At the PBEsol on HSE06 geometries level, a defect pair of a Zn-on-Al substitution and a Ge-on-Al substitution in w-aluminium nitride (charge -1, spin 1/2, about C1 symmetry, nucleus: Al with 4 N at 1.84 to 1.90 Å, 3.21 Å from the atom with the most spin) (remark: this charge is never the stable one) shows a quadrupole coupling eQVzz/h of ²⁷Al of -4.23 MHz and a net spin on the atom (in its Voronoi cell) of 0.015 electrons.
According to PBEsol on HSE06 geometries, a defect pair of a missing O atom and a F-on-O substitution in theta-aluminum(III) oxide (C2/m) (charge 0, spin 1/2, on the O site with 3 Al at a mean 1.83 Å and the O site with 3 Al at a mean 1.79 Å, about C1 symmetry, nucleus: Al with 3 O at 1.78 to 1.84 Å and 1 Al at 2.46 Å, 2.46 Å from the atom with the most spin) has a quadrupole coupling eQVzz/h of ²⁷Al of 12.6 MHz and a net spin on the atom (in its Voronoi cell) of 0.154 electrons.